DFT results

magnesium tin selenide Mg2SnSe4 (I-42m)
functional: PBEsol
ΘD (elastic): 178.0 K

Nb3SeS8 (C2/m)
functional: HSE06+D3(BJ)
mean atomic volume: 18 Å^3/atom